Calculated properties

compound	symmetry	case	functional	remark	result
Ta(CH₃)₃Cl₂* → Ta(CH₃)₂Cl₂* + CH₃* on Al-terminated Al₃Ta(110) with 7.2 CH₃ nm⁻² preadsorbed	-	surface cell area 1.4 nm²	harmonic transition-state theory on RPBE//rev-vdW-DF2	the layer has a lower arrangement that the search missed; the barrier may be too high, as the path starts above the reactants' lowest state; the layer rearranges into a higher form than its reference, and a lower one may exist; a lower path may have been missed; only an estimate, as no saddle converged; may be too fast, as any rise to the separated fragments isn't counted; DFT didn't follow the whole path	log10 of the unblocked reaction probability per gas-surface encounter at 300 °C (no blocking by the layer) -22.8
SiH2CH3 adsorbed on Si-terminated NbSi2(10-12) precovered with 6.5 Br per nm²	-	1.53 nm² cell	rev-vdW-DF2	the surface itself rearranges	shortest bond between an Si atom of the adsorbate and an Si atom of the surface 2.46 Å; shortest Si–Nb bond length between adsorbate and surface 2.51 Å; shortest H–Nb bond length between adsorbate and surface 1.85 Å; d(C–H) in the adsorbate 1.10 Å; d(C–Si) in the adsorbate 1.87 Å; longest intra-adsorbate Si-H bond length 1.80 Å
C-type yttrium sesquioxide	-	aluminum dopant on an yttrium site, charge +1, spin 1/2, on the Y site with 6 O at a mean 2.28 Å, about C1 symmetry, nucleus: O with 4 Y at 2.23 to 2.36 Å, 2.76 Å from the atom with the most spin	hybrid DFT (HSE06)	-	smallest-magnitude principal value of the ¹⁷O hyperfine tensor -1.93 MHz; ¹⁷O A-tensor eigenvalue of intermediate magnitude -2.12 MHz; principal component of A(¹⁷O) with the largest absolute value -36.0 MHz; core-polarisation term of the isotropic ¹⁷O HFCC 9.56 MHz
Zr-doped α-Ga₂O₃ (R-3c) with 3.12% of the Ga sites substituted (1.3×10²¹ cm⁻³)	-	periodically doped with neutral impurities, r2SCAN cell parameters from before doping, excluding SOC	DFT (r2SCAN)	not checked against measurements	Fermi level referenced to the CBM in the charged, jellium-compensated undoped cell with as many conduction electrons 1.284 eV
ordered Hf₀.₅Zr₀.₅O₂	Pc, no. 7	oxygen divacancy (V_O–V_O), first O site with 2 Hf and 1 Zr neighbours (average 2.11 Å), second O site with 2 Hf and 2 Zr neighbours (average 2.19 Å), total moment 1 μB in the +3 charge state and 0 μB in the +2 state, +3 state in a metastable structure	hybrid DFT (HSE06)	one charge is never the lowest (negative U); the pair isn't bound at some charges; from an extrapolated curve; such barriers missed their lab check, and real ones can be far lower	classical electron capture barrier at charge +3 from the configuration coordinate diagram 0.38 eV
monoclinic hafnium(IV) oxide	-	lutetium–tungsten defect pair (Lu_Hf–W_Hf), charge -1, spin 1, about C1 symmetry, nucleus: Hf with 7 O at 2.00 to 2.28 Å, 3.39 Å from the atom with the most spin	hybrid DFT (HSE06)	-	integrated spin magnetization in the atom's Voronoi volume 0.011 electrons; d-projected spin magnetization within the atom's PAW sphere 0.010 electrons
PF(a) → F(a) + P(a) dissociation step on the Al-terminated NiAl(100) facet	-	-	RPBE//rev-vdW-DF2	no saddle, as the path falls straight to the products	maximum energy along the proposed reaction path, relative to the adsorbed reactant 0.32 eV
Mo substituting for one Si atom at a depth of 5.0 Å in Si/Ti-terminated TiSi(210)	-	unit-cell axes b < c < a	rev-vdW-DF2	-	height h of Mo above the top atoms of the bare surface -4.72 Å; off-centre displacement of the molybdenum atom 0.40 Å; r(Mo–nearest Ti) 2.50 Å; r(Mo–nearest Si) 2.54 Å; net Bader charge of Mo -0.79 e; Δr_max (host atoms) 0.32 Å
GaAs(100)-(2×2) surface whose top layer is As dimers, each with one H	-	etch step *Ga + *AsH + HF(g) + NH3(g) → *Ga-F + *AsH-H + NH3(g) (HF splitting its H-F bond over Ga and AsH, with NH3 as the proton's relay), 1.28 nm² surface cell	rev-vdW-DF2//r2SCAN+rVV10	not checked against measurements; a higher saddle may lie on the way; a lower path may exist; the saddle covers only a later part of the step	energy barrier from the adsorbed state 0.94 eV; apparent activation barrier relative to the separated reactants -0.08 eV
gas-phase insertion Mo((CH3)3CN)2Cl2 + SiH2 → Mo((CH3)3CN)2(SiH2Cl)Cl	-	-	PW6B95-D3(BJ)//ωB97X-D3(BJ)	the same calculation in ωB97M-V missed its lab check on transition metals' reaction enthalpies	reaction enthalpy ΔHr (298 K) -235.0 kJ/mol
a-In–Ga–Zn–O with cation ratio In:Ga:Zn = 3:1:2	-	In atom (with a share of the trapped electrons; neighbours O at 2.15, 2.21, 2.24, 2.28 and 2.40 Å; nearest metal In at 2.78 Å; 2.86 Å from the defect) at interstitial H (charge -1; as a hydroxyl; nearest metals Ga at 2.3 Å, Zn at 2.5 Å, In at 2.6 Å, In at 2.8 Å and Zn at 2.8 Å)	LAK on r2SCAN geometries	such values missed their lab check, which had only other elements; a learned potential made the glass; it may ionize in a larger cell; metals trap two of the electrons, and in HSE06 such forms are almost never as stable as charge +1	QCC C_Q for In-115 -260 MHz; ηQ 0.82
chlorine incorporated in place of oxygen in the amorphous InGaZnO₄ network	-	oxygen site, original nearest neighbors: Ga 1.92 Å, Zn 1.94 Å, Zn 1.99 Å, Zn 2.06 Å	DFT (r2SCAN)	a learned potential made the glass; not checked against measurements; one site in one model	Fermi level, counted upwards from the conduction band minimum, at which the ion takes two electrons and parts into a neutral O vacancy and a distant ion (charge +1) 1.18 eV
Al impurity at the fcc Ir Σ9 (114)[11̄0] symmetric tilt GB	-	on Ir sites, solute coverage 0.8 atoms/nm²	LAK + Landauer transport	the same calculation in r2SCAN missed its lab check on pure metals' clean boundaries; a lower structure may exist; may not be converged	impurity-induced excess boundary resistance (resistance × area) 0.031 fΩ m²; Sharvin-corrected specific resistance 0.600 fΩ m²; mean electron reflectivity 54.7 %; Landauer conductance per unit area 0.9115 ×10¹⁵ S/m²
cubic cobalt metal	Fm3̄m, no. 225	Cu_Co-C_i pair, cell with 108 lattice sites, defect–defect distance 3.04 Å, 3 bridging host atoms, C 6-fold coordinated to Co	DFT (r2SCAN)	not checked against measurements; r2SCAN overstates cobalt's moment	binding energy (positive for attraction) 0.055 eV
pristine Si₀.₅Ge₀.₅(100) with buckled dimers in a p(2×2) arrangement	-	F atom (in FN; bonded to N) of reacted NF3 (split into FN (on Ge and Si), F (on Si) and F (on Ge)), coverage = 0.82/nm2	r2SCAN+rVV10	one random arrangement of the alloy; other products may be lower	internuclear distance of the fluorine-nitrogen bond 1.48 Å; height above the topmost non-hydrogen atom of the adsorbate-free surface 1.2 Å
single Bi adatom at a close-packed step of Mo(110)	-	-	transition-state theory on r2SCAN+rVV10	this method missed its lab check on barriers; the slab's magnetism may be an artefact; the prefactor is assumed, and may be tenfold off	exchange rate per path for step descent at 25 °C 2.1e-06 s⁻¹; exchange rate per path for step descent at 100 °C 0.0079 s⁻¹; exchange rate per path for step descent at 250 °C 95 s⁻¹; exchange rate per path for step descent at 400 °C 17000 s⁻¹